With r²SCAN+D3(BJ)-ATM, we obtain for the (010) surface of AlAsN2O (Cc) (11.6 Å film) an ionization potential of 6.6 eV.
Calculations on P_Ge (site 1 of 5) in Ge5SiSn2 (P3m1, #156) (doped with 5% phosphorus) with DFT (r2SCAN) (remark: doubtful) yield a density of electronic states g(E) within roughly 0.4 eV on either side of the Fermi level of 0.148 states/eV per atom.
Calculations on the (110) surface of Ti (Fm-3m) (7.2 Å film) with PW91 (remark: doubtful: it includes the strain energy of another functional's geometry) yield a surface formation energy of 1.8 J/m². When Ti (P63/mmc) is measured, the mean surface energy is 1.7 J/m².
With DFT (PBE), we obtain for the (001) surface of Ti2NbN3 (I4/mmm) (6.5 Å film) a density of electronic states g(E) within roughly 0.2 eV on either side of the Fermi level of 0.358 states/eV per atom.
Calculations on FLi(0 0 1) surface (Fm-3m, #225) (4.0 Å thin film) with HSE06@PBE yield an ionization potential of 9.5 eV. When FLi (Fm-3m) is measured, the ionisation energy is 12 eV (photoemission threshold, Eg + Ea).
Calculations on the (11-20) surface of wurtzite CdS (P63mc) (6.3 Å film) with DFT (PBE) yield an ionization potential of 6.1 eV. As measured, CdS (P63mc) has an ionisation energy of 7.21 eV.
With DFT (PBEsol), we obtain for a neutral N vacancy (site 1 of 2) in orthorhombic MgSiN2 (Pna21) (32-atom cell) a maximum atomic displacement in the host lattice of 0.154 Å.
With revPBE, we obtain for the (110) surface of rock-salt ScBi (Fm-3m) (12.6 Å film) a theoretical band gap of 0.0 eV.
Calculations on InSb-I(1 1 0) surface (18.8 Å thin film) with HSEsol yield an EA of 4.2 eV. In experiments on it, the electron affinity is 4.59 eV (single crystal, (110) face, photoelectric threshold minus gap).
With PBE+D3, we obtain for Cd3Se4TeZn2(0 1 0) surface (Cm, #8) (8.6 Å thin film) a theoretical smallest direct gap of 1.674 eV.
With HSE06@PBE, we obtain for F6GeKRb(11-20) surface (P3m1, #156) (8.8 Å thin film) a theoretical band gap of 7.5 eV.
With rev-vdW-DF2, we obtain for a sheet of HfVTe4 (P2/m) (2 layers) a WF of 5.1 eV.
Calculations on the (001) surface of Ni2Cu3 (Immm) (19.0 Å film) with DFT (PBE) (remark: doubtful) yield a total magnetic moment per atom of 0.1 μ_B/atom.
With PBE+D3(BJ), we obtain for Hf2SSe3 (P-3m1, #164) an E_f of -1.4 eV/atom.
With PET-OMat-S (machine-learned potential), we obtain for ScGa3Al4N8 (R-3m) a Debye temperature from elastic wave velocities of 832.0 K.
Calculations on Co3FeNi6Ru2 (Cm, #8) with DFT (PBEsol) yield a V/N of 11 Å³/atom.